Computed values

Q: What does TASK give for an O vacancy near the interface of nitrided SiO2 on the polar faces of 4H-SiC (5.4 Å into the amorphous SiO2 from interface 2, the C face, (000-1), of 4H-SiC against nitrided SiO2, at a site bonded to 2 Si) (remark: one site in one model; one charge is only metastable; the carrier is trapped on other atoms nearby; its rebonding leaves an atom further out short of a bond; not converged with the cell's size; the same calculation in HSE06 missed its lab check)?
A: The Fermi level above the 4H-SiC VBM at which charge states +2 and +1 have equal formation energy is -0.09 eV.

Q: What does HSE06 hybrid DFT give for an extra carbon atom in an interstitial position near the Al2O3/SiC(0001) boundary (4H polytype) (3.6 Å into the 4H-SiC from interface 2, the C face, (000-1), of 4H-SiC against Al2O3, bonded to 1 C + 3 Si at charge +2, bonded to 1 C + 3 Si at charge -2) (remark: one site in one model; a metastable level; includes a wider rearrangement of the stack; not converged with the cell's size; this method missed its lab check)?
A: The Fermi level above the 4H-SiC VBM at which charge states +2 and +1 have equal formation energy is 1.27 eV, the +2/+1 transition level below the CBM of 4H-SiC is 1.86 eV, the (+2/+1) charge transition level above the a-Al2O3 VBM is 3.79 eV, the (+2/+1) charge transition level below the CBM of amorphous Al2O3 is 1.64 eV, the Fermi level above the 4H-SiC VBM at which charge states +1 and 0 have equal formation energy is 0.87 eV and the +1/0 transition level below the CBM of 4H-SiC is 2.27 eV.